We ran AM05 on SrNbO₃ (I4/mcm) and found that its density of states N(E) averaged over approximately EF ± 0.4 eV is 0.257 states/eV per atom.
When Mg₂CdNd (Fm3̄m) is calculated with HSE06 hybrid DFT (remark: doubtful: the run may have ended in a false, metastable or unconverged electronic or spin state), the density of states N(E) averaged over approximately EF ± 0.4 eV is 1.185 states/eV per atom, the spin polarization near EF is 67.77 % and the highest spin moment of any atom is 3.732 Bohr magnetons.
We ran HSE12 on Zr₈LiPdAg₂ (I4/mmm) (under +4.5% shear between [100] and [001]) and found that its density of states N(E) averaged over approximately EF ± 0.4 eV is 0.406 states/eV per atom, its strain energy per atom is 7.242 meV per atom and its τ_shear is 2.553 GPa.
We ran DFT (PBEsol) on Hg₃Ga₃SbAs₂Te₃ (Cm) (remark: doubtful: it relaxed to a cell whose proportions differ from the given one's by over 8%) and found that its density of states N(E) averaged over approximately EF ± 0.4 eV is 0.087 states/eV per atom and its HgGaSbTe–HgGaAsTe mixing energy (R3m endmembers as reference) is -0.704 meV per atom.